DFT results

ordered In0.25Al0.75Te (P6_3mc) | MACE-MPA-0+D3(BJ) (machine-learned potential) | G_VRH 12.72 GPa | modulus of elasticity (Hill average) 32.32 GPa | elastic stiffness c11 59.14 GPa | elastic stiffness c12 22.54 GPa | elastic stiffness c13 12.09 GPa | elastic stiffness c33 24.30 GPa
CaMg2Ru (Cmcm) | SevenNet-l3i5 (machine-learned potential) | G_VRH 20.38 GPa | modulus of elasticity (Hill average) 53.09 GPa | Poisson's ratio (Voigt–Reuss–Hill average) 0.303 | speed of sound (longitudinal, polycrystalline) 4.543 km s⁻¹ | transverse wave speed cT in a polycrystalline solid 2.416 km s⁻¹ | Debye temperature from elastic constants 284.4 K
antifluorite Li2Te | r2SCAN | G_VRH 19.59 GPa | modulus of elasticity (Hill average) 47.21 GPa | elastic stiffness c11 48.54 GPa | elastic stiffness c12 15.70 GPa | elastic stiffness c44 22.05 GPa
Ta2W3Nb2 (R-3m) | PET-OMat-S (machine-learned potential) | G_VRH 56.31 GPa | modulus of elasticity (Hill average) 155.8 GPa | elastic stiffness c11 298.9 GPa | elastic stiffness c12 186.5 GPa | elastic stiffness c13 188.3 GPa | elastic stiffness c33 286.1 GPa
Sc8Si (I4/mmm), on the lattice of Hf8Si | MACE-MPA-0 (machine-learned potential) | G_VRH 34.79 GPa | modulus of elasticity (Hill average) 90.42 GPa | elastic stiffness c11 108.0 GPa | elastic stiffness c12 36.86 GPa | elastic stiffness c13 73.12 GPa | elastic stiffness c33 120.2 GPa
TiBiO3 (Pm-3m) | SevenNet-0 (machine-learned potential) | G_VRH 47.97 GPa | modulus of elasticity (Hill average) 132.6 GPa | elastic stiffness c11 285.7 GPa | elastic stiffness c12 139.1 GPa | elastic stiffness c44 35.87 GPa | Poisson's ratio (Voigt–Reuss–Hill average) 0.382
Ta4ReWTiMn (Pmm2) | PET-OMat-S (machine-learned potential) | G_VRH 84.79 GPa | modulus of elasticity (Hill average) 224.7 GPa | Poisson's ratio (Voigt–Reuss–Hill average) 0.325 | speed of sound (longitudinal, polycrystalline) 4.641 km s⁻¹ | transverse wave speed cT in a polycrystalline solid 2.364 km s⁻¹ | Debye temperature from elastic constants 310.6 K
TaMoCo5Pt (P1) | EAM (force field) | G_VRH 43.99 GPa | modulus of elasticity (Hill average) 121.9 GPa | Γ-point frequency of the computational cell's topmost phonon branch 289.7 cm^-1 | relative energy vs. Amm2 ordering -0.208 meV/atom | Poisson's ratio (Voigt–Reuss–Hill average) 0.385 | speed of sound (longitudinal, polycrystalline) 4.340 km s⁻¹